Computed values

amorphous InGaZnO4, O atom (bonded to 2 In, 1 Ga and 1 Zn; to 2 In and 2 Ga without the defect; 3.10 Å from the defect) at an O vacancy (charge 0; the missing O was bonded to 1 In and 2 Ga; nearest metals Ga at 1.6 Å, Ga at 1.8 Å, In at 2.3 Å, Zn at 2.9 Å and Zn at 3.0 Å) by HSE06 on r²SCAN geometries (remark: such values missed their lab check; a learned potential made the glass) => ¹⁷O C_Q -3.33 MHz